Computed values

## •Si≡SiO2 dangling-bond center close to the interface between SiO₂ and (110)-oriented Si₀.₇₅Ge₀.₂₅ biaxially strained to Si, 1.4 Å into the amorphous SiO2 from interface 1, total charge -1, reaction: Si-H → H in one of that atom's back bonds
hybrid DFT (HSE06) results
remark: one path at one site in one model; the bonds that change differ from those named; this method missed its lab check
energy of the transition state relative to the neutral passivated site alone and an electron at the conduction edge of Si0.75Ge0.25: 2.86 eV